1. GeNi₈SiY₂ in Immm, -1% (001) biaxial strain: r2SCAN meta-GGA DOS within ~0.4 eV of E_F 0.620 states/eV per atom, E_strained − E_unstrained 2.629 meV per atom, mean in-plane stress σ_∥ (positive = tensile) -3.145 GPa
2. Al₅Co₂Ir₂Ni in P1, P1-ordered: r2SCAN meta-GGA (remark: doubtful: a missing or small moment may come from starting with too little spin, or none) DOS within ~0.4 eV of E_F 0.387 states/eV per atom
3. AgCuNi₈Sn₂ in P3m1: r²SCAN+rVV10 DOS within ~0.4 eV of E_F 1.014 states/eV per atom
4. AlHf₂N₆Nb₃ in Amm2: DFT (PBEsol) DOS within ~0.4 eV of E_F 0.316 states/eV per atom
5. MgPt₉Zr₂ in P4/mmm, +1% (110) biaxial strain: r²SCAN+D3(BJ)+SOC DOS within ~0.4 eV of E_F 0.528 states/eV per atom
6. CrHfN₃Nb in C2/c: HSE06 hybrid DFT DOS within ~0.4 eV of E_F 0.214 states/eV per atom, spin polarisation in the vicinity of the Fermi level 19.08 %, max. atomic spin moment m_s 2.772 μB
7. VMo3SSe7 in Pm: r²SCAN+rVV10 DOS within ~0.4 eV of E_F 0.294 states/eV per atom
8. In₂S₂ScSi in C2/c, under 2 GPa: r2SCAN meta-GGA DOS within ~0.4 eV of E_F 0.255 states/eV per atom
9. BiPd₁₂SbY₂ in I4/mmm: r2SCAN meta-GGA DOS within ~0.4 eV of E_F 0.423 states/eV per atom
10. Cu₃Pd₅ in C2/m: HSE06 hybrid DFT DOS within ~0.4 eV of E_F 0.494 states/eV per atom, total energy with respect to the P4/mmm structure 71.58 meV per atom
11. Ni₄O₈Sr in R3̄m: r2SCAN meta-GGA DOS within ~0.4 eV of E_F 0.385 states/eV per atom, spin polarisation in the vicinity of the Fermi level 14.99 %, max. atomic spin moment m_s 1.620 μB
12. monoclinic CuO in C2/c: DFT (PBEsol) (remark: doubtful: it relaxed to a cell whose proportions differ from the given one's by over 8%) DOS within ~0.4 eV of E_F 0.568 states/eV per atom
13. BaFeP₂Pt in F222, ε = -4.5% along [110], all other strain components zero: HSE06 hybrid DFT DOS within ~0.4 eV of E_F 0.372 states/eV per atom, max. atomic spin moment m_s 3.174 μB, E_strained − E_unstrained 16.23 meV per atom, uniaxial stress (tension positive) -5.822 GPa
14. HfN₂W in P6̄, -1.6% (101̄0) biaxial strain: DFT-LDA DOS within ~0.4 eV of E_F 0.148 states/eV per atom, E_strained − E_unstrained 11.53 meV per atom, mean in-plane stress σ_∥ (positive = tensile) -10.58 GPa
15. GeIr₄Si₃Zr₄ in Pm, uniaxial [100] strain of -4.5%: rMGGAC DOS within ~0.4 eV of E_F 0.515 states/eV per atom
16. C₈HfSi₃W₄ in P3m1, -1.5% (0001) biaxial strain: HSE06 hybrid DFT DOS within ~0.4 eV of E_F 0.290 states/eV per atom